First-principles data

HSE06 hybrid DFT gives NiAgCu$_{2}$Al$_{6}$ in No. 156 a density of states within about 0.2 eV of the Fermi level of 0.220 states/eV per atom. HSEsol predicts that WOF$_{3}$ in No. 63 has a density of states within about 0.2 eV of the Fermi level of 0.481 states/eV per atom. HSE06 hybrid DFT predicts that a (100) slab of PdAg$_{8}$ in No. 139 (8.6-Å-thick slab) has a density of states within about 0.2 eV of the Fermi level of 0.270 states/eV per atom. r2SCAN meta-GGA gives Hf$_{4}$Ru$_{3}$Ir in No. 139 a density of states within about 0.2 eV of the Fermi level of 0.505 states/eV per atom.